First-principles data

Within vdW-DF2, imidazole adsorbed on TiN(111), with a full layer of O in the places of the next N, and H on one O in three (intact molecule, surface coverage 1.08 nm^-2) (remark: not checked against measurements; an idealized termination) is found to have an adsorption energy (negative if bound) of -0.69 eV.

Within ωB97M-V//r²SCAN+rVV10, MoCl5 adsorbed on β-Si3N4(0001) with 6.0 F and 6.0 NH per nm² (coverage 0.67 per nm², intact) (remark: not checked against measurements) is found to have an adsorption energy (negative if bound) of -0.72 eV.

CH3CH2CHCH2 adsorbed on Si-terminated PtSi(011) (axes b < a < c) was studied in RPBE//rev-vdW-DF2 (remark: the same calculation in rev-vdW-DF2 missed its lab check), where its adsorption energy (negative if bound) equals -0.98 eV and its formation energy (against CH4(g) and H2(g)) equals 2.85 eV.

Within r²SCAN+rVV10, Si(OEt)4 adsorbed on fluorinated monoclinic HfO2(-111), with 18.3 F per nm² (coverage 0.76 per nm², intact) (remark: not checked against measurements; the surface is metastable, as it has a lower form; a bond of the surface opens) is found to have an adsorption energy (negative if bound) of -1.85 eV.

W(NtBu)2(NMe2)2 adsorbed on amorphous Al2O3 with 7.2 OH per nm² (intact molecule, surface coverage 0.45 nm^-2) was studied in r²SCAN+rVV10 (remark: not checked against measurements; one small patch, and a learned potential made the glass; the surface is metastable, as it has a lower form; at best metastable, as a reacted form is lower in r2SCAN+rVV10), where its adsorption energy (negative if bound) equals -1.56 eV.

BCl3 adsorption complex on hydroxylated wz-ZnO(10-10) (3.0 terminal OH/nm², 3.0 bridging OH/nm², 3.0 H2O/nm²) (intact molecule, surface coverage 0.75 nm^-2) was studied in HSE06-D3//r²SCAN+rVV10 (remark: not checked against measurements; at best metastable, as a reacted form is lower in r2SCAN+rVV10; a bond of the surface opens), where its adsorption energy (negative if bound) equals -1.98 eV.

Within r²SCAN+rVV10, NEt3 adsorbed on bare Co(0001) (intact molecule, surface coverage 1.19 nm^-2) (remark: this method missed its lab check) is found to have an adsorption energy (negative if bound) of -1.15 eV.

Within rev-vdW-DF2, Ru(CO)4 adsorption on Ru/Si-terminated CsCl-type RuSi(110) (remark: this method missed its lab check) is found to have an adsorption energy (negative if bound) of -3.34 eV and a formation energy (against Ru(s), CH4(g), H2O(g) and H2(g)) of 5.69 eV.

BuPO3H2 adsorbed on 4H-SiC(0001), with one OH on each top Si atom (intact molecule, surface coverage 0.56 nm^-2) was studied in rev-vdW-DF2//r²SCAN+rVV10 (remark: not checked against measurements; an idealized termination), where its adsorption energy (negative if bound) equals -0.96 eV.

Within rev-vdW-DF2, CH3F on the (110) surface of molybdenum (remark: this method missed its lab check) is found to have an adsorption energy (negative if bound) of -0.34 eV and a formation energy (against CH4(g), HF(g) and H2(g)) of 0.77 eV.

Within rev-vdW-DF2//r²SCAN+rVV10, the NH3 adsorption complex on an isolated two-dimensional MoS2 single layer (intact molecule, surface coverage 0.72 nm^-2) (remark: not checked against measurements) is found to have an adsorption energy (negative if bound) of -0.17 eV.

ZrCl4 adsorbed on a bare Si0.5Ge0.5(100) slab, p(2×2), dimers buckled (intact molecule, surface coverage 0.82 nm^-2) was studied in ωB97M-V//r²SCAN+rVV10 (remark: the same calculation in r2SCAN+rVV10 missed its lab check; one random arrangement of the alloy), where its adsorption energy (negative if bound) equals -1.75 eV.

Within RPBE//rev-vdW-DF2, Si/Ti-terminated Ti5Si3(0001) with adsorbed CH3 (remark: the same calculation in rev-vdW-DF2 missed its lab check; its magnetic state may differ from rev-vdW-DF2's; the program warned about an electronic state) is found to have an adsorption energy (negative if bound) of -2.50 eV and a formation energy (against CH4(g) and H2(g)) of -0.13 eV.

BuNH2 adsorbed on hydroxylated anatase TiO2(001), with 4.7 terminal OH per nm² (intact molecule, surface coverage 0.78 nm^-2) was studied in r²SCAN+rVV10 (remark: not checked against measurements; the real surface's reconstruction is left out; at best metastable, as a reacted form is lower in r2SCAN+rVV10), where its adsorption energy (negative if bound) equals -1.24 eV.

SiCl3OH on Si-terminated tetragonal WSi2(112) was studied in r²SCAN+rVV10//rev-vdW-DF2 (remark: the same calculation in rev-vdW-DF2 missed its lab check), where its adsorption energy (negative if bound) equals -0.59 eV and its formation energy (against H2O(g), SiH4(g), HCl(g) and H2(g)) equals -4.08 eV.

PH3 on 1 ML fcc-site H preadsorbed on Ru(0001) (intact molecule, surface coverage 0.99 nm^-2) was studied in rev-vdW-DF2 (remark: not checked against measurements), where its adsorption energy (negative if bound) equals -0.52 eV.

Within HSE06-D3//r²SCAN+rVV10, F* on hydroxylated m-ZrO2(001) at 7.5 bridging OH per nm² (surface concentration 0.93E14 cm-2) (remark: not checked against measurements; a bond of the surface opens) is found to have an adsorption energy (negative if bound) of -2.28 eV and an adsorption energy (against half a free F2 molecule) of -1.51 eV.

AsH3 on mono-Cl-terminated Ge(100)-(2×1), both dimer atoms carrying one Cl each (intact molecule, surface coverage 0.78 nm^-2) was studied in rev-vdW-DF2//r²SCAN+rVV10 (remark: not checked against measurements), where its adsorption energy (negative if bound) equals -0.14 eV.

BCl3 adsorbate on a clean GaN(10-10) substrate (intact molecule, surface coverage 1.01 nm^-2) was studied in HSE06-D3//r²SCAN+rVV10 (remark: not checked against measurements; at best metastable, as a reacted form is lower in r2SCAN+rVV10), where its adsorption energy (negative if bound) equals -0.73 eV.

Within HSE06-D3//r²SCAN+rVV10, InCp adsorbed on amorphous InGaZnO4 with 6.9 OH per nm² (intact molecule, surface coverage 0.86 nm^-2) (remark: not checked against measurements; partly dissociated, with a bond stretched by over 18%; one small patch, and a learned potential made the glass; the surface is metastable, as it has a lower form) is found to have an adsorption energy (negative if bound) of -0.92 eV.

GaEt3 adsorbed on hydroxylated hexagonal La2O3(0001), with 10.0 OH per nm² (intact molecule, surface coverage 0.83 nm^-2) was studied in ωB97M-V//r²SCAN+rVV10 (remark: not checked against measurements; one of several forms of this termination; the surface is metastable, as it has a lower form), where its adsorption energy (negative if bound) equals -1.75 eV.

CoCp(CO)2 adsorbed on α-quartz SiO2(0001) with 9.7 geminal silanols per nm² (intact molecule, surface coverage 0.70 nm^-2) was studied in rev-vdW-DF2//r²SCAN+rVV10 (remark: the same calculation in r2SCAN+rVV10 missed its lab check), where its adsorption energy (negative if bound) equals -0.41 eV.

Within r²SCAN+rVV10//rev-vdW-DF2, atomic I adsorbed on Si-terminated ZrSi2(021) (axes c < a < b) (remark: the same calculation in rev-vdW-DF2 missed its lab check) is found to have an adsorption energy (negative if bound) of -3.10 eV and a formation energy (against HI(g) and H2(g)) of -2.01 eV.

SiH3(NiPr2) on mono-F-terminated Si(100)-(2×1), both dimer atoms carrying one F each (intact molecule, surface coverage 0.85 nm^-2) was studied in HSE06-D3//r²SCAN+rVV10 (remark: not checked against measurements; at best metastable, as a reacted form is lower in r2SCAN+rVV10), where its adsorption energy (negative if bound) equals -0.57 eV.

Within rev-vdW-DF2, AlH(CH3)Br on Al-terminated γ-TiAl(110) (remark: this method missed its lab check; some starts fell apart, so it may be short-lived) is found to have an adsorption energy (negative if bound) of -1.83 eV and a formation energy (against Al(s), HBr(g), CH4(g) and H2(g)) of -1.85 eV.

adsorbed SiH2I2 on the clean (001) surface of C54-TiSi2 (intact molecule, surface coverage 0.64 nm^-2) was studied in optB88-vdW (remark: not checked against measurements; the thin slab distorts; the surface is metastable, as it has a lower form; at best metastable, as a reacted form is lower in r2SCAN+rVV10), where its adsorption energy (negative if bound) equals -1.44 eV.

Ru(EtCp)2 adsorbed on amorphous Si2N2O with 1.7 NH2, 3.4 OH and 3.4 NH per nm² (intact molecule, surface coverage 0.85 nm^-2) was studied in RPBE-D3//r²SCAN+rVV10 (remark: not checked against measurements; one small patch, and a learned potential made the glass; the surface is metastable, as it has a lower form), where its adsorption energy (negative if bound) equals -0.89 eV.

F(ads) on bare Rh(111), atomic adsorption (surface concentration 1.01E14 cm-2) was studied in RPBE (remark: the same calculation in r2SCAN+rVV10 missed its lab check), where its adsorption energy (negative if bound) equals -3.30 eV and its adsorption energy (against half a free F2 molecule) equals -2.32 eV.

Within RPBE//rev-vdW-DF2, SiI3CH3 adsorbed on Si-terminated TiSi(210) (axes b < c < a) (remark: the same calculation in rev-vdW-DF2 missed its lab check; an adsorbate has partly split; some starts fell apart, so it may be short-lived) is found to have an adsorption energy (negative if bound) of -0.32 eV and a formation energy (against CH4(g), SiH4(g), HI(g) and H2(g)) of -1.90 eV.

tricarbonyl(1,3-cyclohexadiene)ruthenium adsorbed on bare W(110) (intact molecule, surface coverage 0.88 nm^-2) was studied in rev-vdW-DF2 (remark: the same calculation in r2SCAN+rVV10 missed its lab check; at best metastable, as a reacted form is lower in r2SCAN+rVV10), where its adsorption energy (negative if bound) equals -5.12 eV.

acetylacetone (enol) adsorbed on bare MgO(100) (coverage 0.71 per nm², intact) was studied in r²SCAN+rVV10 (remark: at best metastable, as a reacted form is lower in r2SCAN+rVV10), where its adsorption energy (negative if bound) equals -0.96 eV.

Within vdW-DF2, SiH4 adsorbate on a clean ZrN(100) substrate (intact molecule, surface coverage 0.73 nm^-2) (remark: the same calculation in r2SCAN+rVV10 missed its lab check) is found to have an adsorption energy (negative if bound) of -0.38 eV.